PBE0-D3(BJ) gives the gas-phase reaction Zn(C2H5)2 → ZnH(C2H5) + C2H4 (remark: the same calculation in ωB97M-V missed its lab check on main-group barriers) an Eyring activation enthalpy at 298 K (single step) of 183.7 kJ/mol and an Eyring activation entropy at 298 K and 1 bar (single step) of -15 J/(mol K).
optB88-vdW//rev-vdW-DF2 predicts that the reaction Ni(CH2CHCH2)2* → Ni(CH2CHCH2)(CH2CHCH)* + H* on Ni-terminated δ-Ni2Si(100) (axes b < a < c) precovered with 4.8 I per nm² (1.05 nm² cell) (remark: the same calculation in rev-vdW-DF2 missed its lab check on clean surfaces' barriers; it binds differently on the clean surface) has a difference in gas-referenced transition-state energy between the covered and clean surfaces (covered − clean) of 1.98 eV.
PBEsol on HSE06 geometries gives the ($\mathrm{P_{Si}}$ + $\mathrm{F_{O}}$) complex in sinoite (disilicon dinitride oxide) (charge -1, spin 1/2, about C1 symmetry, nucleus: Si with 1 O at 1.64 Å and 3 N at 1.66 to 1.76 Å, 3.42 Å from the atom with the most spin, mean of 2 alike) (remark: this charge is never the stable one) a spin-up minus spin-down electron count in the atom's Voronoi cell of 0.020 electrons.
harmonic transition-state theory on optB88-vdW//rev-vdW-DF2 gives H abstraction from CH$_3$OH* forming CH$_2$OH* and H* on Ir(111) functionalized with 1.9 acac per nm² (1.61 nm² cell, acac: acetylacetonate) (remark: the same calculation in rev-vdW-DF2 missed its lab check on clean surfaces' barriers; any barrier to entering the layer is left out) a decadic logarithm of the reactive sticking coefficient at 300 °C in the absence of blocking by the layer of -2.3.
HISS gives substitutional F on the O site in amorphous In-Zn-O (In:Zn = 1:1) (where the removed O had bonds to Zn (1.96 and 2.22 Å) and In (2.09 and 2.14 Å)) (remark: a learned potential made the glass; not checked against measurements; one site in one model) a Fermi level, counted upwards from the conduction band minimum, at which the ion takes two electrons and parts into a neutral O vacancy and a distant ion (charge +1) of 0.49 eV.
rev-vdW-DF2 predicts that the reaction Si2Cl6* → SiCl2SiCl3* + Cl* on Si-terminated IrSi(011) (axes b < a < c) precovered with 7.6 Cl per nm² (in-plane cell area 1.57 nm²) (remark: the layer rearranges into a higher form than its reference, and a lower one may exist) has a Si-Cl bond length in the transition state (breaking bond) of 2.35 Å, a magnitude of the imaginary vibrational wavenumber at the saddle point, slab kept rigid of 65 cm-1, a q$_{ads}$(TS), net Bader charge of -0.20 e and a change in forward activation energy on including zero-point energy of -0.02 eV.
binary-encounter-Bethe (BEB) theory on G0W0 levels//ωB97X-D3(BJ) predicts that gaseous AlH (name: aluminium monohydride) (remark: not checked against measurements) has an electron impact energy at maximum σ$_{ion}$ of 42 eV.
RPBE//r2SCAN+rVV10 predicts that the etch step (*Ge)GeCl3 + Cl(g) → *Ge• + GeCl4(g) (Cl• breaking the last Ge-Ge back bond) on mono-H-terminated Ge(111), one H per top-layer Ge (surface area of 1.25 nm² per cell) (remark: r2SCAN+rVV10 missed its lab check on barriers; a barrierless path may exist; any barrier to the etchant's arrival is left out; its electronic state is in doubt; semilocal DFT tends to lower or remove radicals' barriers; the saddle covers only a later part of the step) has a reaction barrier with respect to the path's starting point of -0.15 eV and an effective activation energy E$_a$,eff (largest uphill climb from any state to a later one, desorption included) of 0.00 eV.
PBEsol ΔSCF on HSE06 geometries gives an O atom (bonded to 2 Al at 1.84 to 1.96 Å and 1 In at 2.21 Å; 2.0 Å from the defect's centre; 0.5 Å into the amorphous Al2O3 from the interface) at an O vacancy (charge 0; 0.1 Å into the amorphous Al2O3 from the interface) in a stack of non-crystalline Al$_2$O$_3$ on (001)-oriented In$_2$O$_3$ in the bixbyite structure (remark: atoms' shifts narrowly missed their lab check; one small model of the interface; includes a wider rearrangement of the stack) an O 1s binding energy shift with respect to the same atom without the defect of 0.79 eV, an initial-state component of the O 1s CLS vs. the same atom in the defect-free cell of 0.97 eV and a final-state relaxation contribution to the O 1s BE shift vs. the same atom with no defect of -0.18 eV.
GGA-PBEsol predicts that the amorphous phase of Ti$_{36}$Al$_{24}$C$_{40}$ (amorphized by a melt-quench cycle) (remark: some light atoms bonded to each other; not fully relaxed; a learned potential made the glass) has a shortest Al–Al distance of 2.49 Å, a shortest d(Al–Ti) of 2.49 Å, a shortest d(Al–C) of 1.92 Å, a shortest Ti–Ti distance of 2.59 Å, a shortest d(Ti–C) of 1.95 Å and a shortest C–C distance of 1.39 Å.
G0W0@ωB97X-D3(BJ)//ωB97X-D3(BJ) gives gaseous SiMe3(acac) (name: (acetylacetonato)trimethylsilane) an IE of occupied level 19, numbered from the top with degenerate levels merged of 15.9 eV, an IE of occupied level 20, numbered from the top with degenerate levels merged of 16.7 eV, an IE of occupied level 21, numbered from the top with degenerate levels merged of 18.3 eV and an IE of occupied level 22, numbered from the top with degenerate levels merged of 19.8 eV.
ωB97M-V//ωB97X-D3(BJ) gives the gas-phase dissociation SiMe3(hfac)⁺ (in loosely held pieces) → SiMe2(hfac)⁺ + CH3 (hfac: hexafluoroacetylacetonato) (remark: not checked against measurements) an E$_{diss}$ at 0 K of 0.10 eV.
harmonic transition-state theory on optB88-vdW//rev-vdW-DF2 gives the reaction ScCp3* → ScCp2* + (Cp)* on Sc/Si-terminated ScSi(010) (axes c < a < b) (remark: the same calculation in rev-vdW-DF2 missed its lab check on barriers; an adsorbate's ring lies on the surface, and has nearly left its metal; only an estimate, as no saddle converged) a base-10 logarithm of the forward reaction rate constant in s⁻¹ at 200 °C of 12.8, a base-10 logarithm of the forward reaction rate constant in s⁻¹ at 300 °C of 12.9 and a base-10 logarithm of the forward reaction rate constant in s⁻¹ at 400 °C of 12.9.
HSE06-D3(BJ)//r2SCAN+rVV10 with a ωB97M-V cluster correction predicts that the etch step (*N)3Si(NH2) + HCl(g) → (*N)3SiCl + NH3(g) (HCl replacing NH2) on amorphous Si$_3$N$_4$ functionalized with NH$_2$ (4.3/nm²) and NH (4.3/nm²) (scission of the 1.72 Å bond at the Si with starting Si-N bonds of 1.72, 1.75, 1.77 and 1.77 Å, in-plane cell area 1.16 nm²) (remark: not checked against measurements; its edge-sharing tetrahedra may be unusually reactive; one patch of a glass that a learned potential made; one site of one small amorphous model; the surface is metastable, as it has a lower form) has a relative energy of the separated products (separated reactants = 0) of -0.59 eV, an energy change on forming the adsorbed products from the separated reactants of -1.01 eV and an E$_{des}$ of the gaseous product of 0.42 eV.
rev-vdW-DF2 gives the reaction MoHCp(CO)3* → MoCp(CO)3* + H* on Mo(110) precovered with 9.1 NH per nm² (in-plane cell area 1.75 nm²) (remark: this method missed its lab check on clean surfaces' barriers; an adsorbed state may be short-lived; it may split as it lands; the layer has a lower arrangement that the search missed; no saddle was found on the path) an activation energy along the proposed path, from the adsorbed reactant of 0.28 eV.
RPBE on rescaled rev-vdW-DF2 geometries gives inward diffusion of F at the Ni/Si-terminated NiSi(010) surface (axes b < a < c, the most weakly bound atom of an adsorbed layer of 5.2 F atoms/nm² (3 per cell), with the others left on the surface, from its most stable site up to 2.15 Å deep to that 2.15 to 4.3 Å deep) (remark: not checked against measurements; a host atom moved far off its site; metastable, as a structure with a displaced host atom lies lower; a whole plane shifted sideways, so it may depend on the slab's size) an overall ΔE‡ (no ZPE correction) of 1.16 eV.
r2SCAN+rVV10//rev-vdW-DF2 gives the CH$_3$I* → CH$_3$* + I* step on the (101) face of Al/Cu-terminated θ-CuAl$_2$ (remark: not checked against measurements) a reaction energy relative to isolated adsorbed species, without coadsorbate interactions of -2.06 eV.
TASK gives interstitial O near the Al$_2$O$_3$/Ga-terminated GaAs(001) interface (2.4 Å into the GaAs from interface 2, the lower cation-terminated (001) face of GaAs against Al2O3, bonded to 1 As + 1 Ga at charge 0, bonded to 4 Ga at charge -2) (remark: one site in one model; its depth differs with its charge; the same calculation in HSE06 missed its lab check) an ε(0/-2) − E$_{VBM}$, GaAs of 1.49 eV.
DD-RSH-CAM gives the point defect $\mathrm{P_{i}}$ in cubic MgZn$_3$Se$_4$ [P$\bar{4}$3m, No. 215] (atomically ordered alloy) (remark: the guest may have taken a host atom's site) a nearest-neighbor P-Se distance (charge state +3) of 2.26 Å.
PBEsol on r2SCAN geometries predicts that Mg on Zr's site (3.2 Å into the monoclinic ZrO2(010) from the electrode's outer plane; nearest its centre are Mg at 0.0 Å, O at 2.0 Å and O at 2.0 Å) in a stack of TiN(001)/monoclinic ZrO$_2$(010)/TiN(001) capacitor with excess oxygen (5.5 atoms/nm²) (remark: atoms' shifts narrowly missed their lab check; one small model of the interface; includes a wider rearrangement of the stack) has a change in initial-state Zr 3d binding energy caused by the defect at one atom 3.2 Å from its centre of -0.17 eV, a change in initial-state Ti 2p binding energy caused by the defect at one atom 3.2 Å from its centre of -0.03 eV, a change in initial-state Zr 3d binding energy caused by the defect at one atom 3.3 Å from its centre of -0.19 eV, a change in initial-state Zr 3d binding energy caused by the defect at one atom 3.4 Å from its centre of -0.06 eV, a change in initial-state Ti 2p binding energy caused by the defect at one atom 3.4 Å from its centre of -0.12 eV and a change in initial-state O 1s binding energy caused by the defect at one atom 3.5 Å from its centre of -0.08 eV.
RPBE on r2SCAN geometries predicts that an extra Sn atom in amorphous W36Si14N50 (relaxed from the largest voids, mean over sites) (remark: the same calculation in r2SCAN missed its lab check; a learned potential made the glass; other atoms move most in some hops; some hops don't start from their lowest state; single hops understate the barrier to diffusion) has a single-hop diffusion barrier, easiest hop of 2.20 eV.
HSE06 ΔSCF predicts that an O atom (bonded to 1 H at 0.97 Å, 1 Ga at 1.95 Å and 2 Zn at 2.02 to 2.10 Å; bonded to the added H; 2.4 Å into the amorphous InGa3Zn2O8 from the interface) at W on Ga's site with added H (charge +4; 2.5 Å into the amorphous InGa3Zn2O8 from the interface) in a stack of all-amorphous Al$_2$O$_3$-on-InGa$_3$Zn$_2$O$_8$ stack (remark: atoms' shifts narrowly missed their lab check; one small model of the interface; includes a wider rearrangement of the stack; an unsure alignment; a lower structure may be missing) has an O 1s binding energy shift relative to the average inside the defect-free amorphous InGa$_3$Zn$_2$O$_8$ of 2.94 eV.
HSE06 hybrid DFT predicts that the ($\mathrm{F_{N}}$ + $\mathrm{Be_{Ga}}$) complex in alpha-gallium nitride (charge-state-specific ground-state geometry) (remark: not checked against measurements) has a defect relaxation volume in charge state -1 at E$_F$ = E$_{VBM}$ of -2.1 Å³, a relaxation volume for q = -1, E$_F$ at the CBM of -8.2 Å³, a rate of change of the formation energy with equibiaxial tensile strain in (001), charge -1, Fermi level at the top of the valence band of 52 meV/%, a dE_f/dε for uniaxial stress ∥ [100] (ε > 0 in tension, q = -1, E$_F$ = E$_{VBM}$, min. over orientations) of -48 meV/% and a max. dE_f/dε over orientations (uniaxial stress ∥ [100], tensile ε > 0, q = -1, E$_F$ = E$_{VBM}$) of 149 meV/%.
rev-vdW-DF2 predicts that an ordered monolayer of the alkene C13H27N (Si-H* + R-CH=CH2 → Si-CH2CH2R*, R = 11-aminoundecyl) on Si(111), with one H on each top Si atom (5.21 molecules per nm², 2 per cell) (remark: this kind of calculation missed its lab check) has a d$_{SAM}$ (top uncoated-surface atom to top adsorbate atom, excl. H) of 14.6 Å.